Simulation summary

Q: What does r²SCAN give for Ca2Pd2Ge3 [Cmcm, orthorhombic]?
A: The bulk modulus K is 87 GPa.

Task: estimate the r²SCAN result for BaSr8CaSi4Se8 [P2_1/m, monoclinic].
Answer: bulk modulus K 41 GPa

Q: What does r²SCAN+rVV10 give for Pb2Sc7N6 [P63/mmc]?
A: The bulk modulus K is 122 GPa.

Q: What does r²SCAN give for Li2Mg3Mo5N10 [R3m, rhombohedral]?
A: The bulk modulus K is 215 GPa.

Task: estimate the r²SCAN result for BaRu2P2 [I4/mmm, tetragonal].
Answer: bulk modulus K 98 GPa

Q: What does r²SCAN give for Ba2Sc4Os2SnGe [P4/nmm, tetragonal]?
A: The bulk modulus K is 57 GPa.

As measured, CoPdO2 (R-3m) has a bulk modulus of 224 GPa (delafossite, 3rd-order Birch-Murnaghan fit, high-pressure XRD).
Q: What does r²SCAN give for delafossite CoPdO2 [R-3m]?
A: The bulk modulus K is 229 GPa.

Task: estimate the r²SCAN+rVV10 result for NaSr5Ni6Ir2Zn2Si2 [P-3m1, trigonal].
Answer: bulk modulus K 44 GPa

Task: estimate the r²SCAN result for AlHf3N5 [P-31m, trigonal].
Answer: bulk modulus K 134 GPa

Q: What does r²SCAN give for SmCo2RuB2 [Cmmm, orthorhombic]?
A: The bulk modulus K is 205 GPa.

Q: What does r²SCAN give for Ni13Pt11 [P-3m1, trigonal]?
A: The bulk modulus K is 220 GPa.

Task: estimate the r²SCAN result for TiWMn2Fe2Si2 [I-42d, tetragonal].
Answer: bulk modulus K 272 GPa

Q: What does r²SCAN give for SrB2C2 [I4/mcm, tetragonal]?
A: The bulk modulus K is 135 GPa.

Task: estimate the PBEsol result for IrPd3Al2Bi [P4/nmm, tetragonal].
Answer: bulk modulus K 155 GPa

Task: estimate the r²SCAN+rVV10 result for CsNi12Ge4Te8 [P-6m2, hexagonal].
Answer: bulk modulus K 30 GPa

Task: estimate the r²SCAN result for cubic hafnium molybdate [P2_13, cubic].
Answer: bulk modulus K 90 GPa

Q: What does r²SCAN give for Si2O [R-3m]?
A: The bulk modulus K is 95 GPa.

Q: What does r²SCAN give for scandium tungstate (Sc2W3O12) [P2_13, cubic]?
A: The bulk modulus K is 44 GPa.

Task: estimate the r²SCAN result for CsTi18Ga6C9O6 [P-31m, trigonal].
Answer: bulk modulus K 107 GPa

Q: What does r²SCAN give for Li3AgIn4S8 [P-4, tetragonal]?
A: The bulk modulus K is 44 GPa.

Q: What does r²SCAN give for CaCo2Si2 [Pnma, orthorhombic]?
A: The bulk modulus K is 103 GPa.

Task: estimate the r²SCAN+rVV10 result for CsNb2Ge2As2 [I4/mmm].
Answer: bulk modulus K 79 GPa

Task: estimate the r²SCAN result for K2MgAu9 [Pmm2, orthorhombic].
Answer: bulk modulus K 83 GPa

Q: What does r²SCAN give for V3Pd [P4/nmm, tetragonal]?
A: The bulk modulus K is 154 GPa.

Task: estimate the r²SCAN result for potassium aluminate (KAlO2) [Pna2_1, orthorhombic].
Answer: bulk modulus K 74 GPa

Q: What does r²SCAN+rVV10 give for NaZn4Ga [P-6m2, hexagonal]?
A: The bulk modulus K is 61 GPa.

Q: What does r²SCAN+U give for Na2Mn3O7 [P-1, triclinic]?
A: The bulk modulus K is 92 GPa.

Q: What does r²SCAN give for ScHfSb [P6_3/mmc, hexagonal] (NM calculation)?
A: The bulk modulus K is 98 GPa.

Task: estimate the r²SCAN+rVV10 result for K3In2AlTe6 [I4/mcm, tetragonal].
Answer: bulk modulus K 22 GPa

Task: estimate the r²SCAN result for Ba6Zn2MnHfMo2O18 [I4/mmm, tetragonal].
Answer: bulk modulus K 143 GPa

Task: estimate the r²SCAN+D4 result for WTe2SO12 [P-1].
Answer: bulk modulus K 47 GPa

Q: What does r²SCAN+rVV10 give for Tl3SbTe3 [P2_13, cubic]?
A: The bulk modulus K is 21 GPa.